Mn2SCl2 (space group C2/m), neutral S-on-Cl antisite, 30-atom cell by optB86b-vdW+U → net spin moment of the cell 1 μB, largest spin moment on one atom 4.588 μB
W₂Mo₂S₃Te₅ (space group P3m1), Nb substituting for W (Nb_W) (next to 6 Te), 25% Nb-doped by rVV10 (remark: doubtful: the moment doesn't fit the electron count, so bands are partly filled on this k-mesh) → net spin moment of the cell 0.753 μB, largest spin moment on one atom 0.385 μB
CaV₂O₆ (space group C2/m), Ta substituting for Ca (Ta_Ca), 16.7% Ta-doped by PBEsol → net spin moment of the cell 3 μB, largest spin moment on one atom 0.512 μB
ordered Sc₀.₆₂₅Al₀.₃₇₅N (space group P-4), neutral Sc vacancy (V_Sc) (site 2 of 4), calculated in a cell of 32 atoms by PBEsol → net spin moment of the cell 1 μB, largest spin moment on one atom 0.162 μB
NaAlP₂S₆ (space group Fdd2), As substituting for S (As_S) (site 2 of 3), site fraction 1/24 by r²SCAN → net spin moment of the cell 1 μB, largest spin moment on one atom 0.359 μB
SrTa₄O₁₁ (space group P6₃22), Pb substituting for Ta (Pb_Ta) (site 2 of 2), site fraction 1/8 by vdW-DF-C09 (remark: doubtful: the moment doesn't fit the electron count, so bands are partly filled on this k-mesh) → net spin moment of the cell 0.764 μB, largest spin moment on one atom 0.068 μB
MgHg₂ZnTe₄ (space group R3m), Bi substituting for Te (Bi_Te) (next to 3 Hg and 1 Zn), site fraction 1/16 by PBEsol (remark: doubtful: the moment doesn't fit the electron count, so bands are partly filled on this k-mesh) → net spin moment of the cell 0.630 μB, largest spin moment on one atom 0.099 μB
MnPdO₄ (space group P-1), W substituting for Mn (W_Mn), site fraction 1/6 by r²SCAN (remark: doubtful: the moment doesn't fit the electron count, so bands are partly filled on this k-mesh) → net spin moment of the cell 3.954 μB, largest spin moment on one atom 2.650 μB
BaPtAs₂O₈ (space group C2/m), Sn substituting for As (Sn_As), site fraction 1/6 by r2SCAN+D3(BJ)-ATM → net spin moment of the cell 1 μB, largest spin moment on one atom 0.338 μB
K2CdCl4 (space group C2/m), Se substituting for Cl (next to 2 Cd), 1 in 16 by r²SCAN → net spin moment of the cell 1 μB, largest spin moment on one atom 0.653 μB
ZnAl₂O₄ spinel, Pt substituting for Zn (Pt_Zn), site fraction 1/4 by r²SCAN → net spin moment of the cell 2 μB
KB2SbO6 (space group R-3), neutral Li interstitial, 40-atom cell by PBEsol → net spin moment of the cell 1 μB, largest spin moment on one atom 0.183 μB
AgMnBr₃ (space group C2/m), neutral Ag vacancy (V_Ag), calculated in a cell of 30 atoms by LDA → net spin moment of the cell 29 μB, largest spin moment on one atom 4.668 μB
Sr₂ScGaO₅ (space group Cm), Zn substituting for Ga (Zn_Ga), site fraction 1/4 by mBEEF (remark: doubtful: the moment doesn't fit the electron count, so bands are partly filled on this k-mesh) → net spin moment of the cell 0.778 μB, largest spin moment on one atom 0.141 μB
CuInHfSe4 (space group Imma), Mn substituting for Cu, 1 in 4 by WC (remark: doubtful: the moment doesn't fit the electron count, so bands are partly filled on this k-mesh) → net spin moment of the cell 5.163 μB, largest spin moment on one atom 4.335 μB
Rb2PdF2Cl2 (space group Pmm2), neutral Cl vacancy, 28-atom cell by PBEsol → net spin moment of the cell 1 μB, largest spin moment on one atom 0.573 μB
Al2O3 (space group Pm), Hg substituting for Al (site 6 of 6), 1 in 12 by WC → net spin moment of the cell 1 μB, largest spin moment on one atom 0.230 μB
KCrS2 (space group R3m), Ti substituting for Cr, 1 in 7 by PBEsol (remark: doubtful: the cell isn't fully relaxed) → net spin moment of the cell 17 μB, largest spin moment on one atom 2.782 μB
Mn₂CoAl (space group F-43m), Au substituting for Al (Au_Al), site fraction 1/8 by PBEsol (remark: doubtful: the moment doesn't fit the electron count, so bands are partly filled on this k-mesh) → net spin moment of the cell 14.22 μB, largest spin moment on one atom 2.545 μB
InAl₄BAs₆ (space group P3m1), Ge substituting for As (Ge_As) (site 4 of 6), site fraction 1/24 by LDA (remark: doubtful) → net spin moment of the cell 0.000 μB, largest spin moment on one atom 0.000 μB
LiLa2FeO6 (space group R-3), Pd substituting for Li, 1 in 4 by r²SCAN (remark: not the ground state) → net spin moment of the cell 15 μB, largest spin moment on one atom 3.165 μB
In₅AlAs₄Sb₂ (space group P3m1), neutral In antisite on the As site (In_As) (site 2 of 4), calculated in a cell of 36 atoms by r²SCAN (remark: doubtful: the moment doesn't fit the electron count, so bands are partly filled on this k-mesh) → net spin moment of the cell 1.556 μB, largest spin moment on one atom 0.193 μB
Mg₂Zn₂S₃Se (space group R3m), Ga substituting for Zn (Ga_Zn) (next to 4 S), site fraction 1/8 by r²SCAN (remark: doubtful: the moment doesn't fit the electron count, so bands are partly filled on this k-mesh) → net spin moment of the cell 0.630 μB, largest spin moment on one atom 0.165 μB
MgAl10O16 (space group R3m), H substituting for O (site 1 of 8), 1 in 16 by PBEsol → net spin moment of the cell 0.999 μB, largest spin moment on one atom 0.192 μB
NaGaTe₂ (space group I-42d), I substituting for Te (I_Te), site fraction 1/16 by SOGGA (remark: doubtful: it relaxed to a cell whose proportions differ from the given one's by over 8%) → net spin moment of the cell 0.749 μB, largest spin moment on one atom 0.096 μB
Ca₄OCl₆ (space group P6₃mc), N substituting for O (N_O), site fraction 1/4 by r²SCAN → net spin moment of the cell 1 μB
Fe₃Nb₃SO₁₁ (space group P1), pair in the far arrangement by LDA (remark: not the ground state; doubtful: the moment doesn't fit the electron count, so bands are partly filled on this k-mesh) → net spin moment of the cell 27.38 μB, largest spin moment on one atom 3.786 μB
MgZn₅SSe₅ (space group Pm), P substituting for Se (P_Se) (site 5 of 5), site fraction 1/10 by r²SCAN (remark: doubtful: the moment doesn't fit the electron count, so bands are partly filled on this k-mesh) → net spin moment of the cell 0.554 μB, largest spin moment on one atom 0.140 μB
NaCl-type NpN, neutral Np vacancy (V_Np), calculated in a cell of 32 atoms by HSEsol (remark: doubtful) → net spin moment of the cell 50.44 μB
scheelite-type CaMoO₄ (space group I4₁/a), Hf substituting for Ca (Hf_Ca), site fraction 1/4 by r²SCAN → net spin moment of the cell 2 μB
In₃Ga₃P₄As₂ (space group Pmm2), neutral As vacancy (V_As) (next to 2 Ga and 2 In), calculated in a cell of 24 atoms by LDA (remark: doubtful) → net spin moment of the cell 0.467 μB, largest spin moment on one atom 0.084 μB
ilmenite-type ZnTiO3 (space group R-3), Re substituting for Ti, 1 in 8 by r2SCAN+D3(BJ) → net spin moment of the cell 3 μB